formula & space group & case & functional & remark & energy of substitution [eV] \\
\hline
hexagonal Na$_{3}$TeH & P6$_{3}$/mmc & $\mathrm{As_{Te}}$ defect, sublattice concentration 1/6 & PET-OMat-S (machine-learned potential) & - & 2.02 \\
Mo3B2 & P4/mbm & Sc substituting for Mo (6-fold site), 1 in 18 & MACE-MPA-0 (machine-learned potential) & - & -0.76 \\
monoclinic Ba$_{4}$GeTeI$_{2}$ & P2/m & $\mathrm{Si_{Ge}}$ defect, sublattice concentration 1/4 & PBEsol+D3(BJ) & doubtful: it includes the strain energy of another functional's geometry & 0.57 \\
ordered W$_{0.5}$Mo$_{0.5}$S$_{2}$ & - & substitutional vanadium on the Mo site in a sheet, sublattice concentration 1/6 & r2SCAN-L & doubtful: it includes the strain energy of another functional's geometry & 0.24 \\
Cs2PdI2Cl4 & #139 & substitutional strontium on the cesium site (Sr_Cs), 1 of 8 replaced & GAM & doubtful: it includes the strain energy of another functional's geometry & -0.68 \\
monoclinic ordered Sn$_{0.125}$Ge$_{0.4375}$Si$_{0.4375}$ & Pm & $\mathrm{Pb_{Sn}}$ defect (next to 3 Ge and 1 Si), sublattice concentration 1/4 & rMS-RPBEl & doubtful: it includes the strain energy of another functional's geometry & 0.69 \\
Y5Ga2Sn & Fmmm & Cd substituting for Sn, 1 in 4 & r²SCAN & - & 1.66 \\
orthorhombic MgCdZn$_{2}$Se$_{4}$ & Pmm2 & $\mathrm{Be_{Mg}}$ defect, sublattice concentration 1/4 & PET-OMat-S+D3(BJ) (machine-learned potential) & - & 1.11 \\
aluminium chloride & - & $\mathrm{Zn_{Al}}$ defect in a sheet, sublattice concentration 1/8 & HSE & - & 4.44 \\
trigonal CsCaInBr$_{6}$ & P312 & $\mathrm{K_{Cs}}$ defect, sublattice concentration 1/6 & optB88-vdW & doubtful: it includes the strain energy of another functional's geometry & 0.26 \\
trigonal Hg$_{2}$Zn$_{4}$S$_{3}$Se$_{3}$ & P3m1 & $\mathrm{Cd_{Hg}}$ defect (site 2 of 2), sublattice concentration 1/8 & r²SCAN & - & -1.17 \\
ZnN6 & C2 & Mg substituting for Zn, 1 in 6 & HSE & doubtful: the cell isn't fully relaxed & -1.98 \\
trigonal ordered Ge$_{0.5}$Si$_{2.5}$C & P3m1 & $\mathrm{N_{C}}$ defect (next to 4 Si), sublattice concentration 1/8 & MACE-MPA-0 (machine-learned potential) & - & -0.56 \\
cubic rubidium calcium hydride & Pm$\bar{3}$m & $\mathrm{Y_{Ca}}$ defect, sublattice concentration 1/8 & LAK & doubtful: it includes the strain energy of another functional's geometry & 0.92 \\
tetragonal Ta$_{2}$Co & I4/mcm & $\mathrm{Cd_{Co}}$ defect, sublattice concentration 1/8 & PET-OMat-S (machine-learned potential) & - & 2.91 \\
tetragonal Hf$_{2}$Ti$_{2}$BiSb & I4mm & $\mathrm{Cd_{Sb}}$ defect, sublattice concentration 1/5 & PET-OMat-S (machine-learned potential) & - & 1.70 \\